a (10-10)-oriented trigonal Rh2NiIn3 surface [P-3m1] (3.9 Å slab) was studied in DFT-r2SCAN, where its electron work function equals 4.2 eV.
A two-dimensional crystal of hexagonal Ni3GaTe2 [P63/mmc] (4 monolayers) was studied in v2-sregTM, where its electron work function equals 4.4 eV.
Within optPBE-vdW, the (10-10) surface of SrPd2Al [R-3m] (10.0 Å film) is found to have an electron work function of 3.6 eV.
Within DFT-PBEsol, a (10-10)-oriented rhombohedral Ba2Au6ZnGa surface [R-3m] (7.9 Å slab) is found to have an electron work function of 3.9 eV.
a (010)-oriented orthorhombic ZrPtGe surface [Pnma] (7.9 Å slab) was studied in DFT-HSE06, where its electron work function equals 4.4 eV.
Within OFR2, a (10-10) film of Cu7Zn2 (about 12 Å thick, with Ni for the outermost Cu) is found to have an electron work function of 4.7 eV.
Within DFT-r2SCAN, a (11-20)-oriented rhombohedral HfPd4Al3 surface [R-3m] (4.4 Å slab) is found to have an electron work function of 4.5 eV.
Within DFT-r2SCAN, the (11-20) surface of CoCu3Al6 [P3m1] (4.1 Å film) is found to have an electron work function of 4.6 eV.
Within DFT (LDA), a (100)-oriented monoclinic PtTe5 surface [P2/m] (20.4 Å slab) is found to have an electron work function of 5.0 eV.
Within r2SCAN+SOC, the (001) surface of Cs2HgBr [Cmcm] (10.3 Å film) is found to have an electron work function of 1.7 eV.
a (110)-oriented tetragonal MgY2S3 surface [I4/mmm] (10.7 Å slab) was studied in DFT-PBEsol, where its electron work function equals 2.5 eV.
Within DFT-PBEsol, a (110) thin film of WMoGe4 (ca. 9 Å thick) is found to have an electron work function of 4.5 eV.
Within vdW-DF2, a two-dimensional crystal of monoclinic TiMnSe4 [C2/m] (2 monolayers) is found to have an electron work function of 5.6 eV.
Experiment gives Al (fcc, Fm-3m) a work function of 4.41 eV ((001) face). Within DFT-HSE06, a (001)-oriented cubic Al surface [P4132] (8.7 Å slab) is found to have an electron work function of 4.1 eV.
a (110)-oriented cubic RuCuAl2 surface [Fm-3m] (10.5 Å slab) was studied in BEEF-vdW, where its electron work function equals 4.9 eV.
Within DFT-HSE06, a (100)-oriented tetragonal SrRuRhP2 surface [I-4m2] (7.9 Å slab) is found to have an electron work function of 4.2 eV.
Within DFT-r2SCAN, a (110)-oriented tetragonal WCo5Al4 surface [P4/mmm] (5.9 Å slab) is found to have an electron work function of 4.8 eV.
Within DFT-r2SCAN, a (010)-oriented monoclinic Sc2FeC2 surface [C2/m] (9.2 Å slab) is found to have an electron work function of 3.8 eV.
Within DFT-r2SCAN, a (100)-oriented orthorhombic BaSrGe3 surface [Cmcm] (9.7 Å slab) is found to have an electron work function of 3.1 eV.
a (100)-oriented tetragonal Sc4SbTe3 surface [I4/mmm] (8.7 Å slab) was studied in DFT-r2SCAN, where its electron work function equals 3.2 eV.
Within DFT-HSE06, a (100)-oriented orthorhombic BaSr2Zn4 surface [Immm] (11.0 Å slab) is found to have an electron work function of 2.9 eV.
Within DFT-PBEsol, a (001)-oriented tetragonal Nb5Se4 surface [I4/m] (6.8 Å slab) is found to have an electron work function of 4.0 eV.
a (110)-oriented orthorhombic ScInMnSe3 surface [Cmcm] (11.1 Å slab) was studied in DFT-PBEsol (remark: not the ground state), where its electron work function equals 4.6 eV.
Within HISS, a (110)-oriented tetragonal Hf4ZrCo5 surface [P4/mmm] (8.8 Å slab) (remark: doubtful) is found to have an electron work function of 4.0 eV.